Simulation summary

- MgCdZn2S4 (P3m1): HSE06@PBE calculated minimum vertical band gap 2.774 eV
- 4H-Ge, +0.75% isotropic strain within the (0001) plane: Tersoff (force field) frequency of the lowest Γ-point optical mode (negative values denote imaginary frequencies) 74.28 cm⁻¹